Al$_{2}$Ag$_{5}$ (space group C2/c)
functional: PET-OMAD-S (machine-learned potential)
volume: 16.2 Å³/atom

MgFePd6 (space group Cmmm)
functional: vdW-DF2
remark: doubtful: it includes the strain energy of another functional's geometry
energy relative to the I4mm order: 0.114 meV/atom

Ga$_{5}$FeRu$_{4}$ (space group P4/mmm)
functional: PET-OMat-S (machine-learned potential)
formation energy: -0.21 eV/atom

Al$_{3}$Zr$_{2}$Hf$_{2}$ (space group P6/mmm)
functional: N12
formation energy: -0.43 eV/atom

TiLiLaO$_{4}$ (space group P4/nmm), at 9 GPa
functional: HSE06 hybrid DFT
calculated band gap: 4.46 eV

MnNiCa$_{3}$O$_{6}$ (space group R$\bar{3}$c), -3.6% biaxial strain in the (11-20) plane
functional: GGA-PBEsol
remark: not the ground state
volume: 10.7 Å³/atom

Nb$_{3}$P$_{2}$ (space group P4/mbm)
functional: r2SCAN meta-GGA
density of states within about 0.2 eV of the Fermi level: 0.621 states/eV per atom

SnZnPb$_{3}$S$_{5}$ (space group R3m), on the lattice of Pb3CdSnS5
functional: HSE06 hybrid DFT
calculated smallest direct gap: 1.086 eV

Ba2LaAu (space group Pmmn)
functional: r2SCAN meta-GGA
density: 5.636 g/cm³
mean distance to the nearest neighbour: 3.156 Å
lattice constant a: 4.206 Å
lattice constant b: 11.58 Å
lattice constant c: 7.385 Å
mean distance from the La site to its 2 nearest neighbours: 2.940 Å

LuSr$_{2}$O$_{3}$F (space group P4/nmm)
functional: r2SCAN meta-GGA
calculated smallest direct gap: 3.326 eV

HgSrGeSe$_{4}$ (space group Ama2), at 1 GPa
functional: r2SCAN meta-GGA
longest distance from Sr to its first shell of neighbours: 3.296 Å
change in volume: -2.840 %

Ti$_{2}$Ge (space group I4/mcm)
functional: HSEsol
volume: 15.6 Å³/atom